* Be2PN3 in Cmc21, vacancy on the nitrogen sublattice, 8b lattice site, (x, y, z) = (0.16, 0.17, 0.38), growth limit where this defect forms most easily: r2SCAN with HSE06 band edges (remark: further charges may be stable) formation energy E_f of the defect with charge -3 for a Fermi level at the top of the valence band 18.44 eV
* GeSe0.75Te0.25 in Pnma, random alloy: r2SCAN+rVV10 formation enthalpy -0.15 eV atom⁻¹
* C12H8Ag2FeN8 in C2/c, (001) surface, ending in half a plane of Ag over CH: r2SCAN+rVV10 surface energy per unit area 0.33 J m⁻²
* Cs3Y(PO4)2 in P21, Zr on Y's site, site 2a at 0.16 0.15 0.66, in the growth that favours it most: r2SCAN with HSE06 band edges midgap formation energy -0.60 eV
* FeGa3 in P42/mnm, vacancy on the iron sublattice: r2SCAN with HSE06 band edges (remark: further charges may be stable) number of unpaired electrons in the +1 charge state 1, number of unpaired electrons in the -1 charge state 1, number of unpaired electrons in the -2 charge state 0.00
* Ga2S3 in Imm2, sulfur interstitial: r2SCAN with HSE06 band edges (remark: further charges may be stable) 0–0 transition energy for hole capture starting from charge state -2 1.77 eV, structural relaxation energy after a defect of charge -2 captures a hole 0.89 eV, photoluminescence peak energy for radiative recombination of a valence-band hole with the defect in charge state -2 0.88 eV, luminescence band width at 300 K for capture of a hole by the defect with charge -2 0.51 eV
* (112) Ti2Pt2GaBi surface in I-42d, terminated by GaBi over Pt: DFT (r2SCAN) E_vac − EF 4.69 eV
* orthorhombic Bi2Se3, lead on the bismuth site, Wyckoff 4c, x = 0.01, y = 0.25, z = 0.17, in the chemical potential limit that most favors the defect: r2SCAN+rVV10 with HSE06 band edges midgap formation energy 0.34 eV